DFT results

crystal & space group & case & theory & result \\
\hline
Ag5Sn & Amm2 & - & vdW-DF & density of states N(E) averaged over approximately E$_F$ ± 0.2 eV 0.282 states/eV per atom \\
Ta5Ag3 & C2/m & -0.8% biaxial strain in the (010) plane & GGA-PBEsol & density of states N(E) averaged over approximately E$_F$ ± 0.2 eV 0.843 states/eV per atom; E$_{strained}$ − E$_{unstrained}$ 2.400 meV per atom; mean in-plane normal stress in the tension-positive convention -2.607 GPa \\